Calculated properties

| formula | space group | case | theory | result |
|---|---|---|---|---|
| trigonal CaCu₂As₂ | P-3m1 | - | vdW-DF2 | electronic density of states near the Fermi level (within about 0.4 eV) 0.656 states/eV per atom |
| 1T-vanadium disulfide | P-3m1 | Ti_V center, site fraction 1/9 | r2SCAN+D3(BJ) | a-axis lattice constant 3.259 Å; length of lattice vector c 5.718 Å; doped-site bond distance d_avg, averaged over the 6 nearest neighbours 2.386 Å; lattice volume change on a per-atom basis 1.057 % |
| rhombohedral MnHgTe₂ | R-3m | - | HSEsol | total magnetic moment per atom 0.85 Bohr magnetons per atom |
| orthorhombic Ca₂HgO₃ | Immm | - | r2SCAN+rVV10 | calculated band-gap energy 1.01 eV |